First-principles data

Crystal	Symmetry	System	Functional	Remark	Result	experimental value
Ti$_{6}$RuTeSe	P$\bar{6}$2c	-	PET-OMat-S (machine-learned potential)	-	Voigt–Reuss–Hill shear modulus 48.22 GPa; Hill Young's modulus E$_{H}$ 128.4 GPa; ω$_{max}$(Γ) of the simulation cell 301.0 cm-1; total energy with respect to the P$\bar{6}$-ordered phase 22.41 meV/atom; ν (Hill average) 0.332; longitudinal wave velocity of the polycrystalline aggregate 5.465 km/s	-
BaB2HfO6	R-3	-	MACE-MPA-0+D3(BJ) (machine-learned potential)	-	Voigt–Reuss–Hill shear modulus 42.60 GPa; Hill Young's modulus E$_{H}$ 111.8 GPa; C$_{11}$ 227.0 GPa; C$_{12}$ 69.45 GPa; C$_{13}$ 64.25 GPa; C$_{33}$ 105.5 GPa	-
Rh$_{3}$Ni$_{3}$Ru$_{2}$Al$_{8}$	P4/mmm	-	PET-OMat-S (machine-learned potential)	-	Voigt–Reuss–Hill shear modulus 92.19 GPa; Hill Young's modulus E$_{H}$ 236.4 GPa; C$_{11}$ 314.8 GPa; C$_{12}$ 91.37 GPa; C$_{13}$ 135.3 GPa; C$_{33}$ 273.7 GPa	-
MgTaPd$_{6}$	P4/mmm	-	SevenNet-0 (machine-learned potential)	-	Voigt–Reuss–Hill shear modulus 41.34 GPa; Hill Young's modulus E$_{H}$ 113.2 GPa; C$_{11}$ 186.0 GPa; C$_{12}$ 123.2 GPa; C$_{13}$ 124.1 GPa; C$_{33}$ 178.9 GPa	-
FeCo$_{3}$	I4/mmm	-	SevenNet-l3i5 (machine-learned potential)	-	Voigt–Reuss–Hill shear modulus 72.07 GPa; Hill Young's modulus E$_{H}$ 188.0 GPa; C$_{11}$ 182.6 GPa; C$_{12}$ 141.1 GPa; C$_{13}$ 145.5 GPa; C$_{33}$ 221.5 GPa	-
IrRh6In	P4/mmm	-	DFT-HSE06	-	Voigt–Reuss–Hill shear modulus 140.5 GPa; Hill Young's modulus E$_{H}$ 357.4 GPa; C$_{11}$ 420.9 GPa; C$_{12}$ 189.8 GPa; C$_{13}$ 185.5 GPa; C$_{33}$ 391.3 GPa	-
PoAsBr	P3m1	-	r2SCAN+D3(BJ)	-	Voigt–Reuss–Hill shear modulus 21.27 GPa; Hill Young's modulus E$_{H}$ 53.75 GPa; C$_{11}$ 79.19 GPa; C$_{12}$ 21.75 GPa; C$_{13}$ 24.92 GPa	-
Ag$_{2}$HfSe$_{3}$	C2/m	-	PET-OMat-S (machine-learned potential)	-	Voigt–Reuss–Hill shear modulus 10.58 GPa; Hill Young's modulus E$_{H}$ 28.52 GPa; ν (Hill average) 0.347; longitudinal wave velocity of the polycrystalline aggregate 2.526 km/s; isotropic aggregate V$_{S}$ 1.222 km/s; elastic Debye temperature θ$_{D}$ 140.5 K	-
Al$_{4}$B$_{3}$Sb$_{7}$	Imm2	-	PET-OMat-S (machine-learned potential)	-	Voigt–Reuss–Hill shear modulus 37.15 GPa; Hill Young's modulus E$_{H}$ 93.07 GPa; ν (Hill average) 0.253; empirically estimated Vickers hardness 5.610 GPa; longitudinal wave velocity of the polycrystalline aggregate 4.859 km/s; isotropic aggregate V$_{S}$ 2.796 km/s	-
YInMn2O7	Imma	-	DFT-PBEsol	-	Voigt–Reuss–Hill shear modulus 103.5 GPa; Hill Young's modulus E$_{H}$ 267.3 GPa; largest local magnetic moment (spin contribution) 2.570 μB; ν (Hill average) 0.291; longitudinal wave velocity of the polycrystalline aggregate 7.623 km/s; isotropic aggregate V$_{S}$ 4.139 km/s	-
TaTiW2Si4C8	Cm	-	PET-OMAD-S (machine-learned potential)	-	Voigt–Reuss–Hill shear modulus 82.79 GPa; Hill Young's modulus E$_{H}$ 219.8 GPa; ν (Hill average) 0.327; longitudinal wave velocity of the polycrystalline aggregate 6.715 km/s; isotropic aggregate V$_{S}$ 3.402 km/s; elastic Debye temperature θ$_{D}$ 500.4 K	-
K$_{2}$MnBr$_{4}$	I4/mmm	-	MACE-MPA-0 (machine-learned potential)	not the ground state	Voigt–Reuss–Hill shear modulus 7.52 GPa; Hill Young's modulus E$_{H}$ 19.66 GPa; C$_{11}$ 28.65 GPa; C$_{12}$ 8.28 GPa; C$_{13}$ 12.22 GPa; C$_{33}$ 30.72 GPa	-
ordered AlGeTe$_{0.75}$S$_{0.25}$	Pm	-	PET-OMat-S+D3(BJ) (machine-learned potential)	-	Voigt–Reuss–Hill shear modulus 17.69 GPa; Hill Young's modulus E$_{H}$ 43.37 GPa; ν (Hill average) 0.226	-
Ag4InBi	F-43m	-	DFT-HSE06	doubtful	Voigt–Reuss–Hill shear modulus 14.07 GPa; Hill Young's modulus E$_{H}$ 39.52 GPa; C$_{11}$ 84.64 GPa; C$_{44}$ 15.82 GPa; ν (Hill average) 0.404; longitudinal wave velocity of the polycrystalline aggregate 2.981 km/s	-
InSiS$_{3}$	P$\bar{3}$1m	-	MACE-MPA-0+D3(BJ) (machine-learned potential)	-	Voigt–Reuss–Hill shear modulus 17.65 GPa; Hill Young's modulus E$_{H}$ 44.97 GPa; C$_{11}$ 113.9 GPa; C$_{12}$ 37.80 GPa; C$_{13}$ 9.60 GPa; C$_{33}$ 29.55 GPa	-
ZrFe$_{2}$Ge	Fm$\bar{3}$m	-	vdW-DF	-	Voigt–Reuss–Hill shear modulus 89.84 GPa; Hill Young's modulus E$_{H}$ 229.8 GPa; C$_{11}$ 301.4 GPa; C$_{12}$ 108.8 GPa; C$_{44}$ 85.77 GPa; ν (Hill average) 0.279	-
AgInSn	F$\bar{4}$3m	on the lattice of CuInSn	PET-OMat-S (machine-learned potential)	-	Voigt–Reuss–Hill shear modulus 13.68 GPa; Hill Young's modulus E$_{H}$ 39.52 GPa; C$_{11}$ 134.2 GPa; C$_{12}$ 110.5 GPa; C$_{44}$ 15.06 GPa; ν (Hill average) 0.444	-
Zr$_{3}$N	P6$_{3}$22	on the lattice of Zr3O	DFT-PBEsol	-	Voigt–Reuss–Hill shear modulus 64.98 GPa; Hill Young's modulus E$_{H}$ 170.7 GPa; C$_{11}$ 238.2 GPa; C$_{12}$ 120.8 GPa; C$_{13}$ 100.4 GPa; C$_{33}$ 254.0 GPa	-
Ni$_{9}$PdSn$_{2}$	P4/mmm	-	MACE-MPA-0 (machine-learned potential)	-	Voigt–Reuss–Hill shear modulus 78.53 GPa; Hill Young's modulus E$_{H}$ 204.6 GPa; C$_{11}$ 251.2 GPa; C$_{12}$ 136.6 GPa; C$_{13}$ 138.8 GPa; C$_{33}$ 227.9 GPa	-
chalcopyrite LiInTe$_{2}$	I$\bar{4}$2d	-	DFT-r2SCAN	-	Voigt–Reuss–Hill shear modulus 11.78 GPa; Hill Young's modulus E$_{H}$ 30.72 GPa; C$_{11}$ 34.66 GPa; C$_{12}$ 19.08 GPa; C$_{13}$ 22.45 GPa	-
Hf$_{4}$CoNi$_{3}$Ge$_{4}$	I$\bar{4}$2m	-	PET-OMat-S (machine-learned potential)	-	Voigt–Reuss–Hill shear modulus 77.84 GPa; Hill Young's modulus E$_{H}$ 198.8 GPa; C$_{11}$ 273.7 GPa; C$_{12}$ 29.57 GPa; C$_{13}$ 123.4 GPa; C$_{33}$ 257.3 GPa	-
Fe$_{4}$CoIn$_{2}$	R$\bar{3}$m	-	MACE-MPA-0 (machine-learned potential)	-	Voigt–Reuss–Hill shear modulus 52.25 GPa; Hill Young's modulus E$_{H}$ 139.0 GPa; C$_{11}$ 233.5 GPa; C$_{12}$ 101.3 GPa; C$_{13}$ 82.56 GPa; C$_{33}$ 229.9 GPa	-
LaLi2BiS4	P2/m	-	MACE-MPA-0 (machine-learned potential)	-	Voigt–Reuss–Hill shear modulus 19.06 GPa; Hill Young's modulus E$_{H}$ 49.80 GPa; ν (Hill average) 0.307; longitudinal wave velocity of the polycrystalline aggregate 3.889 km/s; isotropic aggregate V$_{S}$ 2.053 km/s; elastic Debye temperature θ$_{D}$ 242.1 K	-
ordered MoS$_{0.5}$Se$_{0.5}$Te	P3m1	-	r2SCAN+D3(BJ)	-	Voigt–Reuss–Hill shear modulus 33.90 GPa; Hill Young's modulus E$_{H}$ 82.15 GPa; C$_{11}$ 164.3 GPa; C$_{12}$ 38.17 GPa; C$_{13}$ 11.41 GPa	-
HgCdZnSe$_{3}$	Imm2	-	PET-OMAD-S (machine-learned potential)	-	Voigt–Reuss–Hill shear modulus 18.25 GPa; Hill Young's modulus E$_{H}$ 49.23 GPa; ν (Hill average) 0.349; longitudinal wave velocity of the polycrystalline aggregate 3.484 km/s; isotropic aggregate V$_{S}$ 1.679 km/s; elastic Debye temperature θ$_{D}$ 188.9 K	-
TiW2Mo4Al	R3m	R3m order with 75% unlike pairs	PET-OMat-S (machine-learned potential)	-	Voigt–Reuss–Hill shear modulus 71.50 GPa; Hill Young's modulus E$_{H}$ 193.3 GPa; ω$_{max}$(Γ) of the simulation cell 323.4 cm-1; total energy with respect to the R$\bar{3}$m configuration with 100% unlike-atom pairs 3.407 meV/atom; ν (Hill average) 0.352; longitudinal wave velocity of the polycrystalline aggregate 5.354 km/s	-
Cd$_{6}$HgS$_{7}$	R3m	-	Stillinger-Weber (force field)	-	Voigt–Reuss–Hill shear modulus 38.70 GPa; Hill Young's modulus E$_{H}$ 96.13 GPa; C$_{11}$ 116.8 GPa; C$_{12}$ 36.19 GPa; C$_{13}$ 32.98 GPa; C$_{33}$ 120.9 GPa	-
Hf$_{5}$Rh	C2/m	-	MACE-MPA-0 (machine-learned potential)	-	Voigt–Reuss–Hill shear modulus 51.64 GPa; Hill Young's modulus E$_{H}$ 137.6 GPa; ν (Hill average) 0.333; longitudinal wave velocity of the polycrystalline aggregate 3.913 km/s; isotropic aggregate V$_{S}$ 1.960 km/s; elastic Debye temperature θ$_{D}$ 239.2 K	-
Mn$_{2}$Ti$_{2}$CSi$_{2}$	I4/mmm	-	PET-OMat-S (machine-learned potential)	-	Voigt–Reuss–Hill shear modulus 86.68 GPa; Hill Young's modulus E$_{H}$ 221.3 GPa; C$_{11}$ 323.5 GPa; C$_{12}$ 107.0 GPa; C$_{13}$ 72.62 GPa; C$_{33}$ 335.6 GPa	-
ScBi$_{2}$Sb	Cmc2$_{1}$	-	MACE-MPA-0 (machine-learned potential)	doubtful: it relaxed to a cell whose proportions differ from the given one's by over 8%	Voigt–Reuss–Hill shear modulus 11.63 GPa; Hill Young's modulus E$_{H}$ 32.16 GPa; ν (Hill average) 0.382; longitudinal wave velocity of the polycrystalline aggregate 2.639 km/s; isotropic aggregate V$_{S}$ 1.153 km/s; elastic Debye temperature θ$_{D}$ 128.0 K	-
ZnTe	R3m	-	PET-OMat-S (machine-learned potential)	-	Voigt–Reuss–Hill shear modulus 20.27 GPa; Hill Young's modulus E$_{H}$ 52.17 GPa; C$_{11}$ 70.17 GPa; C$_{12}$ 30.78 GPa; C$_{13}$ 20.47 GPa; C$_{33}$ 83.25 GPa	ZnTe (F-43m): shear modulus 23.5 GPa, Young's modulus 61.3 GPa (bulk sample, nanoindentation)
SrTeWO6	P3	on the lattice of BaTeWO6	PET-OMat-S (machine-learned potential)	-	Voigt–Reuss–Hill shear modulus 20.60 GPa; Hill Young's modulus E$_{H}$ 52.10 GPa; C$_{11}$ 99.39 GPa; C$_{12}$ 41.87 GPa; C$_{13}$ 8.90 GPa; C$_{33}$ 48.49 GPa	-